First-principles data

r2SCAN+SOC run on GePtSc (space group Pnma), neutral native platinum interstitial (Ptᵢ), 24 atoms/cell finished: density of states within about 0.4 eV of the Fermi level = 0.328 states/eV per atom
r2SCAN run on HfNi₅ (space group F-43m) finished: density of states within about 0.4 eV of the Fermi level = 0.908 states/eV per atom, spin polarisation near the Fermi level = -43.98 %, shear modulus (Hill average) = 101.7 GPa, Young's modulus (Hill average) = 261.7 GPa, elastic constant C11 = 325.1 GPa, elastic constant C12 = 144.3 GPa
r2SCAN+SOC run on Ir₂NbTiY (space group I-4m2), gold on the iridium site (AuIr), substitution level 1/10 finished: density of states within about 0.4 eV of the Fermi level = 0.651 states/eV per atom
PBEsol run on GeHfY (space group P4/nmm), zirconium on the hafnium site (ZrHf), substitution level 1/8 finished: density of states within about 0.4 eV of the Fermi level = 0.810 states/eV per atom
PBEsol run on Ni₂Si₂Zr (space group I4/mmm), iron on the nickel site (FeNi), substitution level 1/10 finished: density of states within about 0.4 eV of the Fermi level = 0.606 states/eV per atom
HSE06 run on PSbTi₂ (space group P6₃/mmc) finished: density of states within about 0.4 eV of the Fermi level = 0.310 states/eV per atom
r2SCAN run on Sc2AsS (space group R-3m) finished: density of states within about 0.4 eV of the Fermi level = 0.393 states/eV per atom
PBEsol run on Zr5ZnSb3 (space group P63/mcm), neutral Zn-on-Zr antisite (8-fold site), 36-atom cell finished: density of states within about 0.4 eV of the Fermi level = 0.529 states/eV per atom
MS-B86bl run on Mo₂NbTi (space group F-43m), neutral niobium antisite on the titanium site (NbTi), 32 atoms/cell finished: density of states within about 0.4 eV of the Fermi level = 1.037 states/eV per atom
TM run on Cr₂MnV (space group I4/mmm) finished: density of states within about 0.4 eV of the Fermi level = 0.714 states/eV per atom
PBEsol run on Ti2NbTa2C5 (space group R-3m), Mg substituting for Ti, 1 in 8 finished: density of states within about 0.4 eV of the Fermi level = 0.281 states/eV per atom
SG4 run on La₂Rh₉Sr (space group R-3m), neutral lanthanum vacancy (VLa), 36 atoms/cell finished: density of states within about 0.4 eV of the Fermi level = 1.253 states/eV per atom
PBEsol run on In₃Sc₂Sr (space group P4/mmm), neutral scandium antisite on the indium site (ScIn) (13-fold site), 24 atoms/cell finished: density of states within about 0.4 eV of the Fermi level = 0.891 states/eV per atom
HISS run on C₂MoTa (space group P-3m1), neutral tantalum vacancy (VTa), 36 atoms/cell finished: density of states within about 0.4 eV of the Fermi level = 0.373 states/eV per atom
r2SCAN run on GdOs₂Si₂ (space group I4/mmm), ruthenium on the osmium site (RuOs), substitution level 1/10 finished: density of states within about 0.4 eV of the Fermi level = 0.529 states/eV per atom, spin polarisation near the Fermi level = -4.94 %, net spin moment of the cell = 35.85 μB, largest spin moment on one atom = 6.821 μB
r2SCAN+SOC run on Ga₄Pd₆Y (space group P-6m2) finished: density of states within about 0.4 eV of the Fermi level = 0.389 states/eV per atom